Simulation summary

vdW-DF-C09 run on InAlP2 (P-4m2) finished: electron effective mass = 0.31 mₑ